Computed values

With rev-vdW-DF2, we obtain for an antiparallel bilayer of HfSe2 on GaSe sliding from AbbA BaC to AbbA CbA stacking (sites lettered from the bottom, anions in capitals, strained to a common lattice) (remark: not checked against measurements) an a of 3.759 Å, a Δ(V_vac,top − V_vac,bottom) of -37.5 mV and a 2D ferroelectric polarization (half the magnitude of the out-of-plane dipole change per area on switching) of 0.166 pC/m.

Calculations on osmium on the aluminum site (Os_Al) in α-alumina (net spin 3 μB at charge +2 and 2 μB at charge +1) with HISS (remark: such values missed their lab check) yield a 0 K emission peak width (FWHM) for capture of a CBM electron by the +2 charge state of 0.74 eV and a full width at half maximum of the emission band at 0 K for hole capture at charge +1 of 0.74 eV.